Computed values

Q: What does r2SCAN give for La2Rh4ZnSb3 (lanthanum rhodium zinc antimonide) (P-4m2, #115)?
A: The orbital-resolved DOS at E_F for La 5d (eV⁻¹ per La atom) is 0.60, the orbital-resolved DOS at E_F for La 4f (eV⁻¹ per La atom) is 0.076, the orbital-resolved DOS at E_F for Rh 4d (eV⁻¹ per Rh atom) is 0.53, the orbital-resolved DOS at E_F for Zn 3d (eV⁻¹ per Zn atom) is 0.011, the orbital-resolved DOS at E_F for Sb 5s (eV⁻¹ per Sb atom) is 0.019 and the orbital-resolved DOS at E_F for Sb 5p (eV⁻¹ per Sb atom) is 0.31.